First-principles data

1. UReOs in Cmcm, orthorhombic, NSP calculation: r2SCAN volume per atom 17.6 Å³ per atom
2. CsMn₂SnO₆ in Pm, monoclinic: PBE total magnetic moment per atom 0.00 μB/atom
3. RbCrCl3 in I4/mcm: r²SCAN+U energy difference ΔE = E(AFM) − E(FM) with both states in the same structure 8.6 meV per magnetic atom, Δ(E_AFM − E_FM) per +1% volumetric strain -1.37 meV per magnetic atom, relative volume excess of the ferromagnetic state over the antiparallel spin state -0.56 %, local moment size ratio m_FM/m_AFM 1.00
4. BaPtSi3 in I4mm: r2SCAN formation energy from the elements -0.64 eV atom⁻¹